[r²SCAN+rVV10] Y-doped polar orthorhombic ZrO₂ (Pca2₁) with Y on 6.25% of cation sites and charge-compensating vacancies on 1.56% of O sites, Zr₃₀Y₂O₆₃ SQS supercell, one configuration, matched to the polar phase's (111) plane at +2% biaxial strain, own lowest-energy orientation (remark: not checked against measurements): energy relative to the polar Pca21 film = 0.0 meV per formula unit
[PBEsol on rescaled r²SCAN geometries] ZrN (zirconium nitride) (Fm3̄m), free-standing 0.49 nm thick (110) film, number of atomic layers N = 3: largest atomic magnetic moment = 0.16 μB, lowest atomic magnetic moment (negative if opposed to the largest) = -0.02 μB, net sum of the atomic magnetic moments (per 6-atom cell) = 0.28 μB
[HSE] interstitial N atom in a stack of amorphous SiO₂ between two Mo(110) electrodes, with 1.8 excess O atoms per nm², in the outermost electrode plane at interface 1, 8.9×10¹³ cm⁻² (remark: one site in one model): Bader charge of the N atom = -1.44 e
[ωB97M-V//ωB97X-D3(BJ)] the gas-phase dissociative ionization e⁻ + BH(OiPr) → BH + OiPr⁺ (rearranged) + 2 e⁻ (remark: not checked against measurements): thermochemical threshold energy at 0 K = 10.65 eV
[B2GP-PLYP-D3(BJ)//ωB97X-D3(BJ)] gaseous Rh(PMe3)⁻, singlet, anion of: (trimethylphosphine)rhodium (remark: more diffuse functions might bind the anion more; the ion is at best metastable): electronic energy of the triplet relative to the singlet = 0.65 eV
[r²SCAN+rVV10] clean (110) surface of tungsten, O atom (bonded to Ru) of intact adsorbed RuO4, surface concentration Γ = 0.88 nm⁻² (remark: partly dissociated, with a bond stretched by over 18%; at best metastable, as a reacted form is lower): bond length O-Ru = 1.64 Å, height above the adsorbate-free surface's top heavy atom = 4.4 Å
[rev-vdW-DF2] Mo(CO)₃(a) → Mo(CO)₂(a) + CO(a) on the molybdenum (111) surface (remark: this method missed its lab check): activation barrier from the adsorbed reactant = 0.19 eV
[HSE06+D3(BJ)//r²SCAN+rVV10] Cu4 adsorbed on CH₃-terminated α-cristobalite SiO₂(101) (4.9 Si-CH₃/nm²), unreacted adsorbed state (remark: the same calculation in r2SCAN+rVV10 missed its lab check; the flat form isn't level): energy of the heaped or upright form less the flat-lying form = -0.22 eV